{"formula": "BaMgO2", "sg": "P3121", "xc": "DFT-PBEsol", "frequency of the lowest Γ-point optical mode (negative values denote imaginary frequencies) [cm^-1]": 77.04, "average lattice thermal conductivity at 300 K [W m-1 K-1]": 4.064, "basal-plane (⊥ c) lattice thermal conductivity at T = 300 K [W m-1 K-1]": 3.995, "lattice contribution to the c-axis thermal conductivity at 300 K [W m-1 K-1]": 4.201, "κl,avg (300 K, no isotope scattering) [W m-1 K-1]": 4.080}
{"formula": "tetragonal AgK2SbO4", "sg": "I-4", "case": "constrained to the K2NaSbO4 lattice", "xc": "DFT-PBEsol", "remark": "without LO-TO splitting", "highest phonon wavenumber at q = 0 (without LO–TO splitting) [cm^-1]": 671}
{"formula": "tetragonal ordered Sn0.5Ge0.5Se2", "sg": "P-42c", "xc": "DFT-r2SCAN", "remark": "doubtful", "relative permittivity εr (electronic contribution, averaged over directions)": 6.873, "direction-averaged n(0)": 2.622}
{"formula": "RbKTl2BrCl3", "sg": "Pm", "xc": "LAK", "remark": "doubtful: it includes the strain energy of another functional's geometry", "formation energy per atom [eV/atom]": -1.8}